Simulation summary

[r2SCAN+rVV10//rev-vdW-DF2] HCOO adsorbed on Mo(321) precovered with 6.3 Br per nm², 1.11 nm² cell (remark: the same calculation in rev-vdW-DF2 missed its lab check on clean surfaces): formation energy w.r.t. H2O(g) + CH4(g) + H2(g) = 0.77 eV, weakening of adsorption relative to the clean surface (positive if weaker) = 1.16 eV
[HSE06//r2SCAN+rVV10] initially bare GaN(10-10), after adsorbing 9.1 HBr per nm², removal of one surface atom as NH3(g), 0.99 nm² cell (remark: not checked against measurements; a rebuilt layer, which a real surface needn't reach; an upper bound): energy required for removal at the least strongly held site found, any ligands being taken from the surface = 0.24 eV
[DFT-r2SCAN] amorphous In-Zn oxide (In:Zn = 1:2), Zn atom (bonded to 3 O; to 4 O without the defect; 1.70 Å from the defect) at an O vacancy (charge 0; the missing O was bonded to 4 Zn; nearest metals Zn at 1.4 Å, Zn at 1.6 Å, Zn at 1.7 Å, Zn at 2.3 Å and Zn at 3.1 Å) (remark: such values missed their lab check; a learned potential made the glass): ⁶⁷Zn quadrupolar coupling constant C_Q = 35.8 MHz, asymmetry parameter of the nuclear quadrupole interaction = 0.23
[harmonic transition-state theory on rev-vdW-DF2] the reaction Ti(CH3)Cl3* → Ti(CH2)Cl3* + H* on Al-terminated Al3Ti(110) precovered with 5.7 C2H5 per nm², 1.4 nm² cell (remark: this method missed its lab check on clean surfaces' barriers; an adsorbed state may be short-lived; the layer rearranges into a higher form than its reference, and a lower one may exist; a lower path may have been missed; may be too fast, as any rise to the separated fragments isn't counted): log10 of the rate constant of the forward reaction in s⁻¹ at 200 °C = -8.2, log10 of the rate constant of the forward reaction in s⁻¹ at 300 °C = -4.6, log10 of the rate constant of the forward reaction in s⁻¹ at 400 °C = -2.2
[r2SCAN-D4//ωB97X-D3(BJ)] reactant complex of the gas-phase abstraction Mo((CH3)3CN)2(N(CH3)2)2 + H → Mo((CH3)3CN)2(CH3NCH2)(N(CH3)2) + H2, calculated as a doublet (remark: not checked against measurements): H − H(separated reactants) at 298 K = -6.8 kJ/mol
[RPBE//rev-vdW-DF2] the reaction H2* + Cl* → HCl* + H* on Si-terminated tetragonal WSi2(112) precovered with 8.0 Cl per nm², 1.24 nm² cell (remark: the surface itself rearranges; the layer rearranges into a lower form than its reference; the layer has a lower arrangement that the search missed; the barrier may be too high, as the path starts above the reactants' lowest state; may include a further rebuilding of the surface; DFT didn't follow the whole path): energy barrier measured from the isolated adsorbed reactants = 1.78 eV
[DFT-r2SCAN] hafnium silicate (HfSiO4) (I4_1/amd), Si on the Hf site adjacent to the O vacancy, q = 0 (remark: such values missed their lab check): defect-induced change in the 1s binding energy of one oxygen atom 3.7 Å from the center of the defect (initial-state model, relative to the perfect crystal) = -0.32 eV, initial-state O 1s core-level binding-energy shift relative to the perfect crystal, averaged over 2 atoms 3.8 Å from the defect center = -0.39 eV
[PBEsol + non-self-consistent spin-orbit coupling on rescaled r2SCAN geometries] Pt2Al3 (P-3m1), freestanding 0.65-nm-diameter nanowire oriented along the [10-10] direction, longitudinal transport at 300 K, one 15-atom Al9Pt6 unit per period (remark: not checked against measurements; partly reconstructed from the ideal cut): Sharvin conductance at a Fermi-level offset of -0.2 eV = 2.66 G₀, Sharvin conductance at a Fermi-level offset of -0.1 eV = 2.84 G₀, Sharvin conductance at a Fermi-level offset of +0.1 eV = 1.20 G₀, Sharvin conductance at a Fermi-level offset of +0.2 eV = 1.04 G₀
[LDA + Kubo-Greenwood on PBEsol geometries] amorphous Rh35Ta65, melt-quenched, atoms at rest (remark: the same calculation in r2SCAN missed its lab check on glasses; a learned potential made the glass): residual electrical resistivity ρ_res = 130 micro-ohm cm
[RPBE on r2SCAN geometries] ScAl (Pm-3m), La diffusing by the vacancy mechanism, substitutional on the Sc site, paired with a Sc vacancy, chemical potentials limited by the elemental phases or spontaneous vacancy formation, competing compounds neglected (remark: the same calculation in r2SCAN missed its lab check; the whole cell distorts, so it may depend on the cell's size; may not be converged with the cell's size; an upper bound; diffusion in real samples may be far faster): Sc-rich activation energy for diffusion via equilibrium vacancies = 2.43 eV, Al-rich activation energy for diffusion via equilibrium vacancies = 1.56 eV
[DFT-r2SCAN] F-43m AlSb with [Cd_Al] = 1.1×10²¹ cm⁻³ (6.25% of Al sites), neutral dopants in a periodic supercell, lattice constants fixed at the undoped r2SCAN+rVV10 values, without SOC (remark: the same calculation in HSE06 missed its lab check): computed Δ(EC − EV) on doping for the host-like band edges = -0.069 eV
[rev-vdW-DF2] reaction Ir(hfac)(CO)2* + O* → Ir(CF3C(O)CC(CF3)O)(CO)2* + OH* on Ir(100), hfac: hexafluoroacetylacetonate (remark: this method puts whole depositions too far uphill): reaction energy with each species adsorbed separately = -0.45 eV
[DFT-HSE06] alpha-quartz SiO2 (P3221), As on Si's site next to Sn on Si's site, charge 0, spin 1/2, about C1 symmetry, nucleus: As with 4 O at 1.74 to 1.83 Å, part of the defect and with the most spin (remark: this charge is never the stable one): ⁷⁵As nuclear quadrupole coupling constant = -90.2 MHz, nuclear quadrupole coupling asymmetry η = 0.47, net unpaired spin inside the atomic Voronoi polyhedron = 0.431 electrons, spin-up minus spin-down s occupation in the atom's PAW sphere = 0.170 electrons, PAW-sphere p spin population of the atom = 0.106 electrons, Nd↑ − Nd↓ in the atom's PAW sphere = 0.019 electrons
[optB88-vdW//rev-vdW-DF2] the reaction Al(EtCp)(CH3)* → Al(CH3)* + (EtCp)* on Al-terminated Ni2Al3(10-11) (remark: this method puts whole depositions too far uphill; an adsorbate's ring lies on the surface, and has nearly left its metal): reaction energy with each species adsorbed separately = -0.95 eV
[ωB97M-V//ωB97X-D3(BJ)] the gas-phase ligand exchange YCl3 + SiH2I2 → YCl2I + SiH2ClI: transmission coefficient κ (Eckart tunneling, highest TS, 100 °C) = 1, transmission coefficient κ (Eckart tunneling, highest TS, 200 °C) = 1, transmission coefficient κ (Eckart tunneling, highest TS, 300 °C) = 1, transmission coefficient κ (Eckart tunneling, highest TS, 400 °C) = 1
[PBEsol ΔSCF on HSE06 geometries] Al0.25Ga0.75N capped with Si3N4 on its polar surfaces, Ga atom (bonded to 3 N at 1.88 to 1.89 Å; 0.0 Å from the defect's centre; 1.1 Å into the Al0.25Ga0.75N from the interface at the metal face (0001) of Al0.25Ga0.75N) at a Ga dangling bond (backed by three N) (charge +1; 1.1 Å into the Al0.25Ga0.75N from the interface at the metal face (0001) of Al0.25Ga0.75N) in a stack (remark: atoms' shifts narrowly missed their lab check; one small model of the interface): EB(Ga 2p) − ⟨EB⟩(Ga 2p inside defect-free Al0.25Ga0.75N) = 1.18 eV, initial-state (IS) core-level shift ΔEIS of Ga 2p, with the mean binding energy inside the defect-free Al0.25Ga0.75N taken as zero = 1.19 eV, final-state shift ΔE_fin(Ga 2p) relative to the defect-free Al0.25Ga0.75N interior mean = -0.01 eV
[rev-vdW-DF2] scission of surface-bound Al(CH3)2Cl2 into surface-bound Al(CH3)Cl2 and CH3 on the Al/Ru termination of RuAl(110) (remark: this method puts whole depositions too far uphill; a bond is so stretched that an adsorbate may be little more than its pieces): reaction energy with each species adsorbed separately = -0.50 eV
[DFT-r2SCAN] tantalum nitride (TaN) (P-6m2), Be diffusing by the vacancy mechanism, substitutional on the N site, paired with a N vacancy, chemical potentials limited by the elemental phases or spontaneous vacancy formation, competing compounds neglected (remark: this method missed its lab check; may not be converged with the cell's size; diffusion in real samples may be far faster): Ta-rich activation energy for diffusion via equilibrium vacancies = 5.55 eV, N-rich activation energy for diffusion via equilibrium vacancies = 8.20 eV
[RPBE on rescaled r2SCAN geometries] one additional F atom incorporated in an amorphous Ru70Ta30 matrix, in one cell, at the most stable site, with nearby atoms Ta 2.16, Ta 2.20, Ta 2.24, Ru 2.29 Å away, without zero-point energy (remark: not checked against measurements; the glass itself settled at a site, which makes this unsure; a most stable site has a host atom moved to another place, and a lower one may have been missed; a learned potential made the glass): incorporation energy per atom at the most stable site (F2 gas reference) = -1.01 eV
[ωB97M-V/C-PCM//B3LYP-D4] breaking of the Hf–O bond of cluster Hf(OH)3–OAl(OH)2(H2O) (model of doped or mixed HfO2) by HF with H3O⁺ in water, reactants plus 3 explicit H2O, preformed etchant complex conc. 1 M, incoming group attaches to the metal first (remark: this method missed its lab check; the change with temperature is unreliable; the metal has fewer neighbors than in many solids, so may react far more easily than its film; the metal may hold too few waters; ωB97M-V's barriers on metals are below measured ones; forms with a further bridge, which can be much lower, were left out): lg(k/s⁻¹) per bond from Eyring theory at 80 °C and c(preassociated etchant) = 1 mol/L = 4.5
[r2SCAN+rVV10] vacuum-separated HfO2 (010) slab containing 6 cation planes and constructed from the non-centrosymmetric orthorhombic structure (space group Pca2_1), polar axis c, 2×1 cell, bare, doped with 2 Y for Hf and 1 O vacancy per 53 Å² cell, dopants in the outermost cation layer at the face with the higher vacuum level before doping (remark: this method missed its lab check; includes the doped film's leaving its phase with the dopants in the middle): segregation energy of Y dopants from mid-film sites (negative if energetically favourable) = 0.225 eV per Y
[LAK on r2SCAN geometries] orthorhombic MgZnO2 (Pmc2₁) doped with Ge at 3.12% of the Zn sites, i.e. 6.6×10²⁰ Ge per cm³, ordered (non-random) alloy, ordered array of neutral dopants, undoped-host r2SCAN cell, site point group Cs, SOC off (remark: not checked against measurements; another form is close in energy, and other methods may prefer it): computed band center of the second-lowest in-gap dopant band relative to E_VBM = 1.66 eV, computed lower edge of the second-lowest in-gap impurity band relative to the valence band maximum = 1.58 eV, computed upper band edge of the 2nd-lowest gap impurity band above the VB edge = 1.68 eV, band filling of the second-lowest impurity band inside the gap = 100 %, fraction of the second-lowest impurity band in the gap localized on Ge = 25 %, weight on atoms neighboring Ge of the second-lowest impurity band in the band gap = 52 %
[LAK on r2SCAN geometries] amorphous In-Ga-O with In:Ga = 1:1, O atom (bonded to 2 In and 1 Ga; 3.02 Å from the defect) at an O vacancy (charge +2; the missing O was bonded to 3 In and 1 Ga; nearest metals In at 2.3 Å, Ga at 2.4 Å, In at 2.6 Å, In at 2.8 Å and In at 3.8 Å) (remark: such values missed their lab check; a learned potential made the glass): ¹⁷O quadrupole coupling C_Q (eQV_zz/h) = 4.64 MHz
[ωB97M-V//ωB97X-D3(BJ)] gas-phase reaction Mo(N(CH3)2)4 + C6H5OH → Mo(OC6H5)(N(CH3)2)3 + HN(CH3)2, second reactant: a molecular model of a phenolic hydroxyl; surface modeled: an oxidised carbon mask, or a resist: transmission coefficient κ (Eckart tunneling, highest TS, 100 °C) = 1, transmission coefficient κ (Eckart tunneling, highest TS, 200 °C) = 1, transmission coefficient κ (Eckart tunneling, highest TS, 300 °C) = 1, transmission coefficient κ (Eckart tunneling, highest TS, 400 °C) = 1